Calculated properties

the reaction Ru(cymene)(chd)* + O* → Ru(chd)* + cyclo[C(CH(CH3)2)CHCHC(CH3)(O)CHCH]* on Ru(10-11), chd: 1,3-cyclohexadiene, cymene: p-cymene by RPBE//rev-vdW-DF2 (remark: this method puts whole depositions too far uphill; an adsorbate's ring lies on the surface, and has nearly left its metal) => reaction energy for separately adsorbed reactants and products -1.67 eV
an intermediate of the gas-phase ligand exchange Ni(EtCp)2 + Al(CH3)3 → Ni(EtCp)(CH3) + Al(EtCp)(CH3)2, triplet, with both the old and the new bonds by PBE0-D3(BJ)//ωB97X-D3(BJ) (remark: not checked against measurements) => relative enthalpy at 298 K (vs. separated reactants) 2.5 kJ mol⁻¹
clean Si(111) 2×2, adatom/rest-atom reconstructed, N atom (bonded to 2 C and Si, and to Si of the surface) of intact adsorbed SiMe3(NMe2), adsorption density 0.65 nm⁻² by HSE06 ΔSCF on r2SCAN+rVV10 geometries (remark: its lab check passed, but had no case like this; the real surface's full reconstruction is left out) => binding energy E_b of the nitrogen 1s level with respect to the vacuum level of the surface without adsorbates (calibrated to one measured line) 405.49 eV
free-standing (-111) slab of monoclinic (P21/c) ZrO2 with 6 cation layers, clean surfaces, 1 substitutional Ce for Zr in a 44 Å² lateral cell, dopants in the outermost cation layer by r2SCAN+rVV10 (remark: this method missed its lab check) => segregation energy per Ce atom from the film center, negative if favored -0.925 eV per Ce
solid Gd(C13H32N3Si2)2(C6H16NSi) (C13H32N3Si2 has SMILES CC(C)N=C([N-]C(C)C)N([Si](C)(C)C)[Si](C)(C)C, C6H16NSi has SMILES CC(C)[N-][Si](C)(C)C), molecular crystal, P21/c symmetry, primitive-cell Z = 4, hypothetical structure with the Ce analogue as template by r2SCAN-D4//rev-vdW-DF2 (remark: the same calculation in rev-vdW-DF2 missed its lab check on differences between like compounds) => ΔE_sub (static, no vibrations) 153.7 kJ mol⁻¹, Δ_subH at 298 K (approximated by static Δ_subE − 2RT) 148.8 kJ mol⁻¹, DFT-D4 dispersion term in the electronic sublimation energy 124.5 kJ mol⁻¹
a free-standing (210) film of 8 cation layers cut from antipolar orthorhombic (Pbca) Hf0.5Zr0.5O2, indexed on a 10.0 × 5.2 × 5.1 Å cell, Hf and Zr in alternate planes, with 3 H2O taken up on each face per 73 Å² cell by r2SCAN on r2SCAN+rVV10 geometries (remark: not checked against measurements; sensitive to the arrangement of H) => absolute difference in E_vac between the top and bottom surfaces 0.08 eV
otherwise H-terminated 3C-SiC(001)-(2×1) surface, reaction NH3(g) → NH2* + H* (dissociative adsorption) at the two atoms of one dimer (bare Si and bare Si), cell cross-section 1.52 nm² parallel to the surface by RPBE//r2SCAN+rVV10 (remark: r2SCAN+rVV10 missed its lab check on barriers) => energy barrier measured from the adsorbed state 0.78 eV, E_TS relative to separated reactants -0.30 eV, reverse barrier 2.36 eV
amorphous ternary oxide containing gallium and zinc in a mole ratio of 1 to 1, Ga atom (bonded to 4 O; 3.97 Å from the defect) at an O vacancy holding one H (charge -1; as H on metal; the missing O was bonded to 2 Ga and 1 Zn; nearest metals Ga at 1.9 Å, Zn at 2.1 Å, Ga at 2.6 Å, Zn at 3.0 Å and Zn at 3.1 Å) by r2SCAN meta-GGA (remark: not checked against measurements; a learned potential made the glass; metals trap two of the electrons; without the cell's charged background, about 0.2 eV higher per unit of positive charge; with the core hole its sign may differ) => initial-state Ga 1s core-level binding energy shift relative to the Ga average in the defect-free film -0.08 eV, defect-induced initial-state shift in the Ga 1s binding energy of the same atom -0.13 eV
dititanium nitride (Ti2N) (P4_2/mnm), iodine trapped by the titanium vacancy, I surrounded by 8 Ti and 2 N, with matrix N pushed off the regular sites by r2SCAN meta-GGA => shortest iodine-titanium distance 2.62 Å, shortest iodine-nitrogen distance 2.63 Å, off-center displacement of I from the vacancy at the nearest ideal Ti site 0.65 Å, off-centre distance of I from the nearest N vacancy site 1.5 Å
cyclo[CH(SiH2)CHCHCHCH]* splitting into cyclo[CH(SiH)CHCHCHCH]* and H* on Si-terminated HfSi(210) (lattice axes b < c < a) by RPBE//rev-vdW-DF2 => forward activation barrier from the adsorbed reactant 0.08 eV
bare rutile GeO2(110), ordered monolayer of the alcohol C18H38O (R-OH → RO* + H*, R = octadecyl, H* on a surface anion) by BEEF-vdW on rev-vdW-DF2 geometries (remark: not checked against measurements; sensitive to the slab's thickness; a small difference, which magnifies errors; at one density or more, protons moved, so the layer isn't quite the equation's product) => incremental reaction energy per added molecule (2.80 → 3.74 nm⁻², negative if exothermic) -2.3 eV, incremental reaction energy per added molecule (3.74 → 4.20 nm⁻², negative if exothermic) 1.7 eV
amorphous phase of In-Ga-Zn-O with 4:2:3 cation stoichiometry, O atom (bonded to 2 In, 1 Ga and 1 Zn; 3.55 Å from the defect) at an O vacancy with one H 2.2 Å away (charge -1; as H on metal; the missing O was bonded to 2 In and 2 Ga; the metals nearest to the vacant site are In at 1.5 Å, Zn at 1.7 Å, In at 2.3 Å, Ga at 2.8 Å and Ga at 3.7 Å) by r2SCAN meta-GGA (remark: not checked against measurements; a learned potential made the glass; metals trap two of the electrons, and in HSE06 such forms are almost never as stable as charge +1; without the cell's charged background, about 0.2 eV higher per unit of positive charge; with the core hole its sign may differ) => initial-state O 1s core-level binding energy shift relative to the O average in the defect-free film 0.00 eV, defect-induced initial-state shift in the O 1s binding energy of the same atom -0.11 eV